LDA run on W3ZrS8 in P-6m2 finished: formation energy = -1.17 eV atom⁻¹
r2SCAN run on Co3Ga in Pm-3m, no. 221, -2% biaxial strain in the (001) plane finished: computed bandgap energy = 0.00 eV
PBEsol run on Pb5S2Se2Te in C2/m, no. 12, -0.75% uniaxial strain along [010] finished: computed bandgap energy = 0.15 eV
HSE06 run on BeZnTe2 in I-42d finished: computed bandgap energy = 2.78 eV
HSE06 run on Co2Fe5Pd3 in P2/m, no. 10 finished: net spin moment = 2.16 μB per atom
LDA run on ordered Mg0.125Zn0.875O in Cm, no. 8 (remark: doubtful: it includes the strain energy of another functional's geometry) finished: formation energy = -1.78 eV atom⁻¹
r2SCAN run on PbMoF6 in P312, +1.5% uniaxial strain along [0001] finished: max. atomic spin moment ms = 1.715 μ_B, elastic strain energy = 0.444 meV per atom, σ (uniaxial, tension positive) = 0.439 GPa
MACE-MPA-0 (machine-learned potential) run on CdHg3S2Te2 in R3m, no. 160, +1% uniaxial strain along [1-100] finished: V/N = 32.1 Å^3/atom
r2SCAN run on Ta2Mn3Au in P6_3/mmc, no. 194 finished: C33 = 384.0 GPa, C44 = 88.69 GPa, ν (Hill average) = 0.324, longitudinal sound speed in the polycrystalline material = 5.247 km/s, transverse acoustic velocity vT in polycrystalline form = 2.675 km/s, Debye temperature from elastic constants = 371.0 K
PBEsol run on Sn3GeSe4 in R3m finished: V/N = 25.8 Å^3/atom
HSE06 run on YTiTaO6 in P-31c, no. 163 finished: computed bandgap energy = 5.04 eV
RPA@PBEsol run on Pd2NiSn in P4/mmm, no. 123 (remark: doubtful: it includes the strain energy of another functional's geometry) finished: formation energy = -0.43 eV atom⁻¹
SCAN run on Pt2Si3 in P-3m1, no. 164 (remark: doubtful: it includes the strain energy of another functional's geometry) finished: formation energy = -0.46 eV atom⁻¹
r2SCAN+D3(BJ) run on WMo2Se6 in P-6m2, no. 187, +3% biaxial strain in the (0001) plane finished: directionally averaged hole effective mass (harmonic mean) = 0.838 m₀, elastic strain energy = 24.72 meV per atom, avg. in-plane stress (+ = tension) = 6.085 GPa
HSE06 run on HfTe2 in P6_3mc, no. 186 (remark: doubtful: it includes the strain energy of another functional's geometry) finished: formation energy = -1.00 eV atom⁻¹
HSE06 run on MgGaAlSe2TeS in P1, no. 1, P1 order with 67% unlike pairs finished: energy per atom referenced to the P1-ordered phase with 100% unlike pairs = 1.451 meV per atom
PBEsol run on Sc4In3N7 in I4/mmm, no. 139, at 6 GPa finished: me* = 0.27 m₀
PET-MAD-S 1.6 (machine-learned potential) run on Au2CuP in P4/mmm, no. 123 (remark: without LO-TO splitting) finished: maximum zone-center phonon frequency (no LO-TO splitting) = 181 cm^-1
MACE-MPA-0 (machine-learned potential) run on WMoIr2Co4 in Amm2 finished: V/N = 12.8 Å^3/atom
PBEsol run on Cd6Rh2Pt in P-3m1, no. 164 finished: V/N = 17.4 Å^3/atom
PBEsol run on BaAu3Cu2 in P6/mmm, no. 191 (remark: without LO-TO splitting) finished: maximum zone-center phonon frequency (no LO-TO splitting) = 220 cm^-1
r2SCAN run on HgSiSe in P3m1, no. 156, at 1 GPa finished: density of states within about 0.2 eV of the Fermi energy = 0.265 states/eV per atom, average electron speed at the Fermi level = 7.267 10⁵ m/s
MACE-MPA-0 (machine-learned potential) run on HfTiW2Si2 in Amm2 finished: formation energy = -0.23 eV atom⁻¹
MACE-MPA-0+D3(BJ) (machine-learned potential) run on BeZn4Se4Te in R3m, no. 160 finished: V/N = 22.7 Å^3/atom